With r2SCAN, we obtain for LiO<sub>9</sub>P<sub>3</sub>Pb in P-1, #2 (calculated at 300 K) a phonon frequency at which cumulative κ<sub>lat</sub> reaches 50% of the total of 46 1/cm and a phonon frequency at which cumulative κ<sub>lat</sub> reaches 90% of the total of 500 1/cm.

Calculations on spinel CdFe<sub>2</sub>O<sub>4</sub> (calculated at 600 K) with r²SCAN+U yield a phonon frequency at which cumulative κ<sub>lat</sub> reaches 50% of the total of 56 1/cm and a phonon frequency at which cumulative κ<sub>lat</sub> reaches 90% of the total of 204 1/cm.

With r2SCAN, we obtain for As<sub>2</sub>SiZn in R3m, #160 (calculated at 300 K) a phonon frequency at which cumulative κ<sub>lat</sub> reaches 50% of the total of 51 1/cm and a phonon frequency at which cumulative κ<sub>lat</sub> reaches 90% of the total of 127 1/cm.

With r2SCAN, we obtain for AgErO<sub>8</sub>W<sub>2</sub> in C2/m, #12 (calculated at 300 K) a phonon frequency at which cumulative κ<sub>lat</sub> reaches 50% of the total of 58 1/cm and a phonon frequency at which cumulative κ<sub>lat</sub> reaches 90% of the total of 389 1/cm.

With r²SCAN+rVV10, we obtain for Al2Se2S in I41md (at 300 K) a phonon frequency at which cumulative κ<sub>lat</sub> reaches 50% of the total of 33 1/cm and a phonon frequency at which cumulative κ<sub>lat</sub> reaches 90% of the total of 107 1/cm.

Calculations on O<sub>7</sub>P<sub>2</sub>Sn in P2<sub>1</sub>/c, #14 (calculated at 600 K) with r2SCAN yield a phonon frequency at which cumulative κ<sub>lat</sub> reaches 50% of the total of 77 1/cm and a phonon frequency at which cumulative κ<sub>lat</sub> reaches 90% of the total of 478 1/cm.

With r²SCAN+U, we obtain for GaNiO<sub>4</sub>Zn in C2/c, #15 (calculated at 300 K) a phonon frequency at which cumulative κ<sub>lat</sub> reaches 50% of the total of 71 1/cm and a phonon frequency at which cumulative κ<sub>lat</sub> reaches 90% of the total of 145 1/cm.

Calculations on AgS<sub>4</sub>ScZr in Imma, #74 (calculated at 600 K) with r2SCAN yield a phonon frequency at which cumulative κ<sub>lat</sub> reaches 50% of the total of 39 1/cm and a phonon frequency at which cumulative κ<sub>lat</sub> reaches 90% of the total of 146 1/cm.

With r2SCAN, we obtain for purple plague (Al<sub>2</sub>Au) (calculated at 300 K) a phonon frequency at which cumulative κ<sub>lat</sub> reaches 50% of the total of 72 1/cm and a phonon frequency at which cumulative κ<sub>lat</sub> reaches 90% of the total of 243 1/cm.

Calculations on CuGdO<sub>2</sub> in P6<sub>3</sub>/mmc, #194 (calculated at 600 K) with r2SCAN yield a phonon frequency at which cumulative κ<sub>lat</sub> reaches 50% of the total of 43 1/cm and a phonon frequency at which cumulative κ<sub>lat</sub> reaches 90% of the total of 124 1/cm.

With r²SCAN+rVV10, we obtain for In<sub>5</sub>P<sub>3</sub>S<sub>3</sub> in Pmm2, #25 (calculated at 600 K) a phonon frequency at which cumulative κ<sub>lat</sub> reaches 50% of the total of 38 1/cm and a phonon frequency at which cumulative κ<sub>lat</sub> reaches 90% of the total of 98 1/cm.

Calculations on La<sub>2</sub>MgNiO<sub>6</sub> in R-3, #148 (calculated at 300 K) with r²SCAN+U yield a phonon frequency at which cumulative κ<sub>lat</sub> reaches 50% of the total of 95 1/cm and a phonon frequency at which cumulative κ<sub>lat</sub> reaches 90% of the total of 385 1/cm.

With r2SCAN, we obtain for AlCr<sub>4</sub>NiS<sub>8</sub> in F-43m, #216 (calculated at 300 K) a phonon frequency at which cumulative κ<sub>lat</sub> reaches 50% of the total of 61 1/cm and a phonon frequency at which cumulative κ<sub>lat</sub> reaches 90% of the total of 142 1/cm.

Calculations on CoO<sub>6</sub>SbZr in P4<sub>2</sub>nm, #102 (calculated at 600 K) with r²SCAN+U yield a phonon frequency at which cumulative κ<sub>lat</sub> reaches 50% of the total of 78 1/cm and a phonon frequency at which cumulative κ<sub>lat</sub> reaches 90% of the total of 256 1/cm.

With r2SCAN, we obtain for HfMgMnSe<sub>4</sub> in Imma, #74 (calculated at 300 K) a phonon frequency at which cumulative κ<sub>lat</sub> reaches 50% of the total of 28 1/cm and a phonon frequency at which cumulative κ<sub>lat</sub> reaches 90% of the total of 84 1/cm.

Calculations on Ge<sub>2</sub>P<sub>4</sub>Sr<sub>3</sub> in P2<sub>1</sub>/c, #14 (calculated at 600 K) with r²SCAN+rVV10 yield a phonon frequency at which cumulative κ<sub>lat</sub> reaches 50% of the total of 46 1/cm and a phonon frequency at which cumulative κ<sub>lat</sub> reaches 90% of the total of 85 1/cm.